BiNi₂LaAs in No. 129; DFT-PBEsol (remark: doubtful); DOS near EF (about ±0.2 eV) 0.445 states/eV per atom
Al₆Ni in No. 148; DFT-HSE06; DOS near EF (about ±0.2 eV) 0.307 states/eV per atom
TiTa2Mo in Immm, (010) surface, 4.6 Å film; DFT-r2SCAN; DOS near EF (about ±0.2 eV) 1.460 states/eV per atom
Pd2AuBi, (110) film, about 9 Å thick, with Ag for the outermost Au; DFT-r2SCAN (remark: doubtful); DOS near EF (about ±0.2 eV) 0.423 states/eV per atom